Calculated properties

With DFT-PBEsol, we obtain for CdTlNaTe₂ (C2/m) a calculated electronic band gap of 1.0 eV.